Computed values

When a neutral magnesium vacancy defect (Vac_Mg) (site 2 of 2) in YMg2Si2 [#123] (pure-element reservoirs, 30-atom supercell) is calculated with LAK (remark: doubtful: it includes the strain energy of another functional's geometry), the formation enthalpy is 0.94 eV.
We ran r2SCAN meta-GGA on a neutral barium vacancy defect (Vac_Ba) (9-fold site) in MgBa2P2 [#36] (pure-element reservoirs, 30-atom supercell) and found that its formation enthalpy is 5.06 eV.
We ran HSE06 hybrid DFT on a neutral scandium vacancy defect (Vac_Sc) in Ga3Rh2RuSc3 [#189] (pure-element reservoirs, 27-atom supercell) (remark: doubtful: it includes the strain energy of another functional's geometry) and found that its formation enthalpy is 3.42 eV.
When a neutral gallium-on-aluminum antisite (Ga_Al) (site 3 of 4) in Al4GaIn2P7 [#8] (pure-element reservoirs, 28-atom supercell) is calculated with HSE06 hybrid DFT (remark: doubtful: it includes the strain energy of another functional's geometry), the formation enthalpy is 0.46 eV.
When a neutral strontium vacancy defect (Vac_Sr) (8-fold site) in AlMg3Sr4 [#123] (pure-element reservoirs, 32-atom supercell) is calculated with PET-MAD-S 1.6 (machine-learned potential), the formation enthalpy is 1.26 eV.
When a neutral cobalt vacancy defect (Vac_Co) in CoFeTa4 [#97] (pure-element reservoirs, 24-atom supercell) is calculated with HSE06 hybrid DFT (remark: doubtful: it includes the strain energy of another functional's geometry), the formation enthalpy is 2.40 eV.
When a neutral Co vacancy in MnCo2Al [P4/mmm] (32-atom cell, from the pure elements) is calculated with MACE-MPA-0 (machine-learned potential), the formation enthalpy is 1.41 eV.
When a neutral Bi vacancy in Ba3Bi4O12 [Im-3] (38-atom cell, from the pure elements) is calculated with SevenNet-l3i5 (machine-learned potential), the formation enthalpy is 6.39 eV.
When a neutral lanthanum vacancy defect (Vac_La) (site 1 of 2) in cubic La2O3 [#206] (40-site supercell, μ_La at the La-rich limit) is calculated with SevenNet-l3i5 (machine-learned potential), the formation enthalpy is 12.24 eV.
We ran PET-OMat-S (machine-learned potential) on a neutral platinum vacancy defect (Va_Pt) in Pd6Pt2V [#69] (pure-element reservoirs, 27-atom supercell) and found that its formation enthalpy is 1.37 eV.
We ran HSE06 hybrid DFT on a neutral silicon vacancy defect (Vac_Si) in ZnCaSi [#194] (pure-element reservoirs, 24-atom supercell) (remark: doubtful: it includes the strain energy of another functional's geometry) and found that its formation enthalpy is 2.17 eV.
When a neutral bromine vacancy defect (Vac_Br) in MnSrCs2Br6 [#164] (pure-element reservoirs, 30-atom supercell) is calculated with r²SCAN+rVV10 (remark: doubtful: the run may have ended in a false, metastable or unconverged electronic or spin state), the formation enthalpy is 4.49 eV.
When a neutral zinc-on-zirconium antisite (Zn_Zr) in Zn3Zr [#221] (32-site supercell, μ_Zr at the Zr-rich limit) is calculated with DFT (PBEsol), the formation enthalpy is 2.19 eV.
When neutral oxygen in an interstitial position (O_i) in Cu3PdLa2As4 [#115] (pure-element reservoirs, 30-atom supercell) is calculated with DFT (PBEsol), the formation enthalpy is -1.87 eV.
We ran r²SCAN+SOC on a neutral iridium vacancy defect (Vac_Ir) (site 1 of 4) in Ir9ZrSc2 [#123] (pure-element reservoirs, 24-atom supercell) and found that its formation enthalpy is 2.41 eV.
We ran HSE06 hybrid DFT on a neutral platinum vacancy defect (Vac_Pt) in AuPtCa2N [#123] (pure-element reservoirs, 30-atom supercell) (remark: doubtful: it includes the strain energy of another functional's geometry) and found that its formation enthalpy is 2.07 eV.
When a neutral selenium vacancy defect (Vac_Se) in PdTeSe [#11] (pure-element reservoirs, 48-atom supercell) is calculated with optB88-vdW (remark: doubtful: it includes the strain energy of another functional's geometry), the formation enthalpy is 1.02 eV.
We ran r2SCAN meta-GGA on a neutral zinc vacancy defect (Vac_Zn) (site 2 of 2) in Zn2CuAg [#119] (pure-element reservoirs, 36-atom supercell) and found that its formation enthalpy is 0.51 eV.
When a neutral aluminum vacancy defect (Vac_Al) (site 2 of 5) in Al9CoMo2 [#1] (pure-element reservoirs, 36-atom supercell) is calculated with r²SCAN+rVV10, the formation enthalpy is 1.99 eV.
When a neutral cadmium vacancy defect (Vac_Cd) (site 4 of 5) in ZnCd5S4Te2 [#156] (pure-element reservoirs, 36-atom supercell) is calculated with SevenNet-l3i5 (machine-learned potential), the formation enthalpy is 0.96 eV.
When a neutral gold-on-copper antisite (Au_Cu) in Cu4Au [#12] (30-site supercell, μ_Au at the Au-rich limit) is calculated with vdW-DF-cx (remark: doubtful: it includes the strain energy of another functional's geometry), the formation enthalpy is 0.17 eV.
We ran DFT-LDA on a neutral germanium vacancy defect (Vac_Ge) in GaMg2Ge [#11] (pure-element reservoirs, 32-atom supercell) (remark: doubtful: it includes the strain energy of another functional's geometry) and found that its formation enthalpy is 0.88 eV.
When a neutral aluminum vacancy defect (Vac_Al) (site 5 of 5) in Al5In2As7 [#8] (pure-element reservoirs, 42-atom supercell) is calculated with r2SCAN meta-GGA, the formation enthalpy is 4.51 eV.
When a neutral rhodium vacancy defect (Vac_Rh) in RhPdCaGe2 [#119] (pure-element reservoirs, 25-atom supercell) is calculated with PET-OMat-S (machine-learned potential), the formation enthalpy is 1.42 eV.
When a neutral molybdenum vacancy defect (Vac_Mo) (site 1 of 5) in Pt2Ir4Mo5W [#25] (pure-element reservoirs, 48-atom supercell) is calculated with DFT (PBEsol), the formation enthalpy is 2.77 eV.
We ran HSE06 hybrid DFT on a neutral iridium-on-cobalt antisite (Ir_Co) in Ga4CoIr2 [#166] (pure-element reservoirs, 28-atom supercell) (remark: doubtful: it includes the strain energy of another functional's geometry) and found that its formation enthalpy is -0.88 eV.
When a neutral Li interstitial in RbAgPtF6 [P312] (27-atom cell, from the pure elements) is calculated with HSE06 hybrid DFT (remark: doubtful: it includes the strain energy of another functional's geometry), the formation enthalpy is -1.46 eV.
We ran r²SCAN+rVV10 on a neutral oxygen vacancy defect (Vac_O) (site 4 of 6) in MnRbO2 [#2] (pure-element reservoirs, 24-atom supercell) (remark: not the ground state; doubtful: the run may have ended in a false, metastable or unconverged electronic or spin state) and found that its formation enthalpy is 4.56 eV.
We ran DFT-LDA on a neutral aluminum vacancy defect (Vac_Al) (site 2 of 3) in Al5Cu [#187] (24-site supercell, μ_Cu at the Cu-rich limit) (remark: doubtful: it includes the strain energy of another functional's geometry) and found that its formation enthalpy is 0.49 eV.
We ran r2SCAN meta-GGA on a neutral K interstitial in KTlAu2Te2 [P-3m1] (24-atom cell, from the pure elements) and found that its formation enthalpy is 0.24 eV.
We ran DFT (PBEsol) on a neutral H interstitial in Sn4Ge2S3Te3 [Pm] (24-atom cell, from the pure elements) and found that its formation enthalpy is 1.12 eV.
We ran r²SCAN+D3(BJ) on a neutral sulfur self-interstitial (S_i) in Sn3TiS6Se2 [#164] (pure-element reservoirs, 36-atom supercell) and found that its formation enthalpy is 1.51 eV.